Cu₂ScAlO₄ (C2/m)
functional: r2SCAN meta-GGA
⟨d⟩ from the Sc site to its 6 NNs: 2.097 angstrom